Simulation summary

Formula & Case & Functional & Remark & log10 of the prefactor of the reaction from the adsorbed state in s⁻¹ at 250 °C & log10(k/s⁻¹) from the adsorbed state at 250 °C \\
\hline
clean (110) surface of tungsten & reaction [C4H9S]* + SiH(NMe2)3 → NMe2* + [C4H9S]SiH(NMe2)2 (SiH(NMe2)3 = tris(dimethylamino)silane) at a full inhibitor layer of butanethiol (bound by BuSH → C4H9S* + ½ H2; 6.1 per nm²), lateral cell area 1.48 nm², under 10 Pa of gas & transition-state theory on r2SCAN+rVV10 & not checked against measurements; from a constrained structure, not a true saddle; with estimated vibrations & 10.3 & -84.3 \\